First-principles data

Task: estimate the PBEsol result for cubic dilithium sulfide.
Answer: electron effective mass m* 0.40 m0

Task: estimate the GLLB-SC result for titanium(IV) oxide [P6<sub>2</sub>22, #180] (+2% biaxial strain in the (10-10) plane) (remark: doubtful).
Answer: electron effective mass m* 1.43 m0
Measurements on unstrained TiO2 (anatase, I41/amd) find an electron mass of 1 m_e (single crystal).

Task: estimate the RPBE result for ilmenite-type ZnSnO3 [R-3].
Answer: electron effective mass m* 0.20 m0

Q: What does r2SCAN give for InBe<sub>2</sub>N<sub>2</sub>Cl [P-6m2, #187]?
A: The electron effective mass m* is 0.29 m0.

Task: estimate the PBEsol result for InCu<sub>2</sub>GaO<sub>4</sub> [C2/m, #12].
Answer: electron effective mass m* 0.46 m0

Q: What does LDA give for Zn<sub>4</sub>S<sub>3</sub>Se [Pm, #6] (+1.5% uniaxial strain along [001], other dimensions held)?
A: The electron effective mass m* is 0.16 m0.

Task: estimate the PBEsol result for AlIn<sub>3</sub>As<sub>4</sub> [Cm, #8] (-1.5% biaxial strain in the (001) plane, other dimensions held) (remark: doubtful: the gap is so narrow that the bands may be inverted).
Answer: electron effective mass m* 0.02 m0

Q: What does PBE give for ZnMgO<sub>2</sub> [Pmn2<sub>1</sub>, #31]?
A: The electron effective mass m* is 0.28 m0.

Q: What does PBEsol+D3(BJ) give for Al4N3P [P-6m2] (remark: doubtful: it relaxed to a cell whose proportions differ from the given one's by over 8%)?
A: The electron effective mass m* is 0.18 m0.

Task: estimate the optB88-vdW result for beta-quartz germanium(IV) oxide [P6<sub>2</sub>22, #180] (at 4 GPa).
Answer: electron effective mass m* 0.40 m0

Q: What does r2SCAN+rVV10 give for AgScI<sub>4</sub> [P2/m, #10] (remark: doubtful)?
A: The electron effective mass m* is 1.17 m0.

Q: What does GFN1-xTB (tight binding) give for hexagonal diamond Si [P63/mmc] (+2.4% uniaxial strain along [0001])?
A: The electron effective mass m* is 0.55 m0.
In experiments on unstrained Si (phase not stated), the electron mass is 0.19 m_e (smallest effective mass).

Q: What does r2SCAN+rVV10 give for MoVTaO<sub>8</sub> [Cm, #8]?
A: The electron effective mass m* is 1.24 m0.

Task: estimate the r2SCAN result for lanthanum orthotantalate [P-4m2, #115].
Answer: electron effective mass m* 0.85 m0

Q: What does PBE give for AlBN<sub>2</sub> [P-4m2, #115] (-2% biaxial strain in the (100) plane)?
A: The electron effective mass m* is 0.43 m0.

Task: estimate the r2SCAN+rVV10 result for Sn<sub>5</sub>CdS<sub>6</sub> [Pm, #6].
Answer: electron effective mass m* 0.37 m0

Q: What does AM05 give for TiHfPb<sub>2</sub>O<sub>6</sub> [P4mm, #99] (remark: doubtful)?
A: The electron effective mass m* is 0.96 m0.

Q: What does GLLB-SC give for zinc silicon nitride [R-3m, #166] (+3.6% shear strain between [0001] and [11-20])?
A: The electron effective mass m* is 0.41 m0.

Q: What does revTPSS give for ZnHgCdTe<sub>3</sub> [Imm2, #44]?
A: The electron effective mass m* is 0.05 m0.

Q: What does PBEsol give for SnTiPb<sub>2</sub>O<sub>6</sub> [P4/mmm, #123] (remark: doubtful)?
A: The electron effective mass m* is 0.71 m0.

Q: What does PBE give for Na2TiCl6 [Fm-3m] (remark: doubtful)?
A: The electron effective mass m* is 1.79 m0.

Task: estimate the revPBE+D3(BJ) result for HgLi<sub>2</sub>I<sub>4</sub> [I-4, #82].
Answer: electron effective mass m* 0.42 m0

Task: estimate the PBE+D3(BJ) result for Ga<sub>2</sub>InAlS<sub>6</sub> [R3, #146].
Answer: electron effective mass m* 0.11 m0

Task: estimate the r2SCAN result for CuBiSeO [P4/nmm, #129] (-3% biaxial strain in the (110) plane) (remark: doubtful).
Answer: electron effective mass m* 0.21 m0

Q: What does r2SCAN give for scandium orthotantalate [I4<sub>1</sub>/a, #88] (+2.25% shear strain between [110] and [001]) (remark: doubtful: the result may have an error that comes from the set-up or the analysis)?
A: The electron effective mass m* is 1.94 m0.

Q: What does LDA give for tetragonal PbTiO3 [P4mm] (at 4 GPa) (remark: doubtful)?
A: The electron effective mass m* is 0.70 m0.

Q: What does r2SCAN give for PbAl2HfO6 [P4/mmm]?
A: The electron effective mass m* is 0.56 m0.

Q: What does revTPSS give for HfSi<sub>3</sub>O<sub>8</sub> [Cmmm, #65]?
A: The electron effective mass m* is 0.73 m0.

Q: What does revPBE+D3(BJ) give for GeSiO<sub>4</sub> [P2<sub>1</sub>, #4] (+1.6% biaxial strain in the (001) plane, other dimensions held)?
A: The electron effective mass m* is 0.67 m0.

Q: What does LDA give for defect chalcopyrite ZnGa2S4 [I-4]?
A: The electron effective mass m* is 0.21 m0.

Task: estimate the r2SCAN result for CoIn<sub>2</sub>Na<sub>3</sub>O<sub>6</sub> [C2/m, #12].
Answer: electron effective mass m* 3.68 m0

Task: estimate the PBEsol result for GaInN<sub>2</sub> [P3m1, #156] (-2.4% biaxial strain in the (0001) plane) (remark: doubtful: the gap is so narrow that the bands may be inverted).
Answer: electron effective mass m* 0.05 m0